DFT results

compound, space group, case, functional, remark, formation energy with Fermi level in mid gap [eV]
RbTmO2, R-3m, "Rb on Tm's site, in the growth that favours it most", r2SCAN with HSE06 band edges, further charges may be stable, 0.48